Calculated properties

La substituting for Zr in ordered Hf₀.₅Zr₀.₅O₂ [#2] (ordered alloy) was studied in DD-RSH-CAM, where its lanthanum displacement from the lattice site in the +1 charge state equals 0.14 angstrom.